First-principles data

With HSE06, we obtain for oxygen vacancy with incorporated hydrogen near the interface between amorphous HfO2 and the amorphous In2O3 beneath it (distance from interface 1 into the amorphous HfO2: 0.0 Å) (remark: one site in one model; a lower structure may be missing; the passivant doesn't stay bonded at the defect; binding against interstitial H probably comes from the glass's unlike sites, not an attraction; includes a wider rearrangement of the stack; its depth differs with its charge; not checked against measurements) an energy to release H to an interstitial site 5.4 Å into amorphous HfO2, Fermi level at mid-gap of amorphous In2O3 of 0.59 eV.